Computed values

r2SCAN on r2SCAN+rVV10 geometries run on 2H-MoSe2:Te (P63/mmc, 6.25% Se-site substitution, [Te] = 2.0×10²¹ cm⁻³), bulk layered compound, periodic impurities in the neutral charge state, lattice vectors from r2SCAN+rVV10 before doping, SOC off (remark: the same calculation in HSE06 missed its lab check) finished: calculated change in E_g with doping (host-like valence edge to host-like conduction edge) = -0.051 eV
DFT-r2SCAN run on InGaZnO4 (space group R3m) with 4% Ge substitution on the Ga sublattice (4.9×10²⁰ cm⁻³), crystal with separate Ga and Zn layers, neutral dopants in a periodic supercell, undoped r2SCAN lattice parameters, without SOC (remark: the same calculation in HSE06 missed its lab check) finished: calculated change in E_g with doping (host-like valence edge to host-like conduction edge) = -0.042 eV
TASK on r2SCAN geometries run on InGaZnO4 (space group R3m) with 4% Ta substitution on the Ga sublattice (4.9×10²⁰ cm⁻³), crystal with separate Ga and Zn layers, neutral dopants in a periodic supercell, undoped r2SCAN lattice parameters, without SOC (remark: the same calculation in HSE06 missed its lab check) finished: calculated change in E_g with doping (host-like valence edge to host-like conduction edge) = -0.036 eV
LAK on r2SCAN geometries run on rutile GeO2 (P42/mnm) doped with Hf on 6.25% of the Ge sites (2.2×10²¹ cm⁻³), neutral dopants in a periodic supercell, undoped r2SCAN lattice parameters, without SOC (remark: the same calculation in HSE06 missed its lab check) finished: calculated change in E_g with doping (host-like valence edge to host-like conduction edge) = 0.319 eV
TASK on r2SCAN geometries run on GaAs (F-43m) with Sb on 6.25% of the As sites (1.4×10²¹ cm⁻³), periodic array of neutral dopants, at the undoped r2SCAN lattice, no spin-orbit coupling (remark: the same calculation in HSE06 missed its lab check) finished: calculated change in E_g with doping (host-like valence edge to host-like conduction edge) = -0.005 eV
HSE06 on r2SCAN geometries run on Fd-3m diamond containing 5.5×10²¹ cm⁻³ of substitutional B (3.12% of all C sites), neutral dopants in a periodic supercell, undoped r2SCAN lattice parameters, without SOC (remark: this method missed its lab check) finished: calculated change in E_g with doping (host-like valence edge to host-like conduction edge) = -0.310 eV
DFT-r2SCAN run on AlP (space group F-43m) doped with 7.6×10²⁰ cm⁻³ Be occupying 3.12% of the Al sublattice, neutral dopants in a periodic supercell, undoped r2SCAN lattice parameters, without SOC (remark: the same calculation in HSE06 missed its lab check) finished: calculated change in E_g with doping (host-like valence edge to host-like conduction edge) = -0.017 eV
DFT-r2SCAN run on GaAlAs2 (P-4m2) with Te on 6.25% of the As sites (1.4×10²¹ cm⁻³), ordered alloy, periodic array of neutral dopants, at the undoped r2SCAN lattice, no spin-orbit coupling (remark: the same calculation in HSE06 missed its lab check) finished: calculated change in E_g with doping (host-like valence edge to host-like conduction edge) = 0.030 eV